DFT results

compound	space group	functional	remark	mixing energy relative to Zr2TiGe2 and Nb2TiGe2 in the P4/mbm structure [meV per atom]
Ti2NbZr3Ge4	Amm2	WC	doubtful: it includes the strain energy of another functional's geometry	6.493